Calculated properties

## CuAu-type In0.5Ga0.5As(001) surface, terminated by a half layer of Ga over As
r2SCAN+rVV10 results
mean tensile surface stress (τ_11 + τ_22)/2: 0.0 N/m

## tetragonal YbFe2Ge2(001) surface (I4/mmm), terminated by a half layer of Yb over Ge
r2SCAN meta-GGA results
atom-projected moment m of the Fe atoms closest to the surface: 2.74 Bohr magnetons